DFT results

Calculations on the (010) surface plane of monoclinic Ca₂N₂S (space group #15) (slab thickness = 7.7 Å) with TM (remark: doubtful: it includes the strain energy of another functional's geometry) yield a surface energy of 0.82 J/m².
With HSE06, we obtain for the (110) surface of Y2CoZn (space group P4/mmm) (7.2 Å film) (remark: doubtful: it includes the strain energy of another functional's geometry) a surface energy of 1.34 J/m².